First-principles data

At the r²SCAN level, In5MgCa4 (No. 123) shows a shear modulus of elasticity of 18.9 GPa, an E of 48.8 GPa, a Poisson's ratio of 0.29, a volumetric mass density of 4.66 g/cm3, a hydrostatic bulk modulus of 39.0 GPa and a universal anisotropy index A^U of 4.1.
According to r²SCAN, NbMn2Ni9 (P4/mmm) has a shear modulus of elasticity of 99.8 GPa, an E of 256 GPa, a Poisson's ratio of 0.29, a volumetric mass density of 8.78 g/cm3, a hydrostatic bulk modulus of 199 GPa and a universal anisotropy index A^U of 0.75.
At the r²SCAN+rVV10 level, BiCa2Cs2Sb (No. 99) shows a shear modulus of elasticity of 8.7 GPa, an E of 22.6 GPa, a Poisson's ratio of 0.30, a volumetric mass density of 4.31 g/cm3, a hydrostatic bulk modulus of 19.0 GPa and a universal anisotropy index A^U of 1.9.
At the r²SCAN level, IrMgLaGe2 (No. 119) shows a shear modulus of elasticity of 60.0 GPa, an E of 152 GPa, a Poisson's ratio of 0.26, a volumetric mass density of 8.45 g/cm3, a hydrostatic bulk modulus of 107 GPa and a universal anisotropy index A^U of 0.13.
According to r²SCAN, ScPt2Zn (P4/mmm) has a shear modulus of elasticity of 55.6 GPa, an E of 150 GPa, a Poisson's ratio of 0.35, a volumetric mass density of 13.1 g/cm3, a hydrostatic bulk modulus of 168 GPa and a universal anisotropy index A^U of 2.3.
At the r²SCAN level, Al3Y3Si2 (No. 63) shows a shear modulus of elasticity of 52.1 GPa, an E of 128 GPa, a Poisson's ratio of 0.23, a volumetric mass density of 3.89 g/cm3, a hydrostatic bulk modulus of 77.8 GPa and a universal anisotropy index A^U of 0.46.
According to r²SCAN, YSc5 (Cm) has a shear modulus of elasticity of 34.1 GPa, an E of 84.2 GPa, a Poisson's ratio of 0.24, a volumetric mass density of 3.29 g/cm3, a hydrostatic bulk modulus of 53.1 GPa and a universal anisotropy index A^U of 0.15.
According to r²SCAN, KBiNO3Cl3 (No. 14) has a shear modulus of elasticity of 8.7 GPa, an E of 22.8 GPa, a Poisson's ratio of 0.31, a volumetric mass density of 3.72 g/cm3, a hydrostatic bulk modulus of 19.4 GPa and a universal anisotropy index A^U of 0.63.
At the r²SCAN level, Zn17Er2 (No. 166) shows a shear modulus of elasticity of 63.4 GPa, an E of 156 GPa, a Poisson's ratio of 0.23, a volumetric mass density of 8.27 g/cm3, a hydrostatic bulk modulus of 97.4 GPa and a universal anisotropy index A^U of 0.03.
According to r²SCAN, LaBO3 (No. 2) has a shear modulus of elasticity of 38.8 GPa, an E of 103 GPa, a Poisson's ratio of 0.32, a volumetric mass density of 5.02 g/cm3, a hydrostatic bulk modulus of 78.0 GPa and a universal anisotropy index A^U of 3.8. In the lab, LaBO3 (high-temperature monoclinic, P21/m) shows a density of 5.12 g/cm³ (X-ray density).
According to r²SCAN+rVV10, BeHg3Se4 (No. 121) has a shear modulus of elasticity of 18.6 GPa, an E of 50.5 GPa, a Poisson's ratio of 0.36, a volumetric mass density of 7.59 g/cm3, a hydrostatic bulk modulus of 59.2 GPa and a universal anisotropy index A^U of 0.80.
At the r²SCAN level, MgSc2La (No. 71) shows a shear modulus of elasticity of 28.8 GPa, an E of 69.8 GPa, a Poisson's ratio of 0.21, a volumetric mass density of 3.81 g/cm3, a hydrostatic bulk modulus of 39.8 GPa and a universal anisotropy index A^U of 1.9.
According to r²SCAN, Al4Sr11BaO16F4 (No. 89) has a shear modulus of elasticity of 61.4 GPa, an E of 153 GPa, a Poisson's ratio of 0.25, a volumetric mass density of 4.97 g/cm3, a hydrostatic bulk modulus of 99.4 GPa and a universal anisotropy index A^U of 0.13.
According to r²SCAN, Sc3CoNi8 (R3m) has a shear modulus of elasticity of 76.2 GPa, an E of 197 GPa, a Poisson's ratio of 0.30, a volumetric mass density of 7.14 g/cm3, a hydrostatic bulk modulus of 161 GPa and a universal anisotropy index A^U of 0.26.
According to r²SCAN, Al2Au3La (No. 63) has a shear modulus of elasticity of 31.8 GPa, an E of 85.8 GPa, a Poisson's ratio of 0.35, a volumetric mass density of 10.6 g/cm3, a hydrostatic bulk modulus of 95.5 GPa and a universal anisotropy index A^U of 0.76.
According to r²SCAN+rVV10, C3H9Al3NO14P3 (No. 9) has a shear modulus of elasticity of 28.8 GPa, an E of 70.3 GPa, a Poisson's ratio of 0.22, a volumetric mass density of 2.22 g/cm3, a hydrostatic bulk modulus of 41.1 GPa and a universal anisotropy index A^U of 0.12.